DFT results

Nb2 O12 P3 (#15)
functional: DFT-r2SCAN
11 component of the elastic stiffness tensor in Voigt notation: 191 GPa
12 component of the elastic stiffness tensor in Voigt notation: 86.9 GPa
13 component of the elastic stiffness tensor in Voigt notation: 75.8 GPa
22 component of the elastic stiffness tensor in Voigt notation: 172 GPa
23 component of the elastic stiffness tensor in Voigt notation: 73.8 GPa
33 component of the elastic stiffness tensor in Voigt notation: 69.0 GPa

Cs2 S2 Se3 (#12)
functional: r2SCAN+rVV10
Re ε$_{r}$ at 633 nm wavelength: 7.3
dielectric loss factor ε″ at 633 nm wavelength: 3.2

Bi1 Sb1 Ti4 (#107)
functional: DFT-r2SCAN
atomic volume: 19.9 Å³ per atom

PbMnInCl5 (C2/c)
functional: r2SCAN+U+rVV10
magnetization M: 0.00 Bohr magnetons per atom

YbTaF7 (P21/m)
functional: DFT-r2SCAN
calculated E$_{g}$^dir: 0.35 eV
calculated SOC-corrected band gap: 0.17 eV

RbTlFeBr4 (P21)
functional: r2SCAN+U+rVV10
electron band mass: 22.00 m_e

Ho2O3 (Ia-3)
functional: DFT-r2SCAN
11 component of the elastic stiffness tensor in Voigt notation: 237 GPa
12 component of the elastic stiffness tensor in Voigt notation: 121 GPa
44 component of the elastic stiffness tensor in Voigt notation: 79.1 GPa

K1 Na2 O2 P1 S2 (#5)
functional: DFT-HSE06
calculated E$_{g}$^dir: 5.07 eV
calculated SOC-corrected band gap: 4.63 eV

Pd2 Rh5 Ru1 (#139)
functional: DFT-r2SCAN
remark: metallic, and in good metals electrons carry most of the heat
Pugh's ratio B/G: 1.97
longitudinal sound velocity: 5.90 km/s
speed of sound (transverse waves): 3.25 km/s
average elastic wave velocity v$_{m}$: 3.62 km/s
Debye characteristic temperature: 447 K
minimum lattice contribution to the thermal conductivity: 1.2 W m-1 K-1

PdZn2In (P63/mmc)
functional: DFT-r2SCAN
atomic volume: 17.2 Å³ per atom

Ca1 Rh1 Si1 Sr1 (#160)
functional: r2SCAN+rVV10
wavelength of the reflectance dip: 520 nm
reflectance at the dip: 41 %

Hf2 N2 S1 (#164)
functional: DFT-r2SCAN
average Bader volume of Hf: 11.1 Å³
average Bader volume of N: 13.0 Å³
average Bader volume of S: 23.0 Å³